Computed values

| Crystal | System | Functional | Remark | m_spin(coated FM slab) − m_spin(uncoated FM slab) [μB per molecule] |
|---|---|---|---|---|
| bare Co(0001) surface | ordered monolayer of the thiol C11H24OS (R-SH → RS* + ½ H2, R = 11-hydroxyundecyl), molecules packed at 4.76 per nm², 1 to a cell | rev-vdW-DF2 | not checked against measurements; uncertain by about 0.2 μB | -0.6 |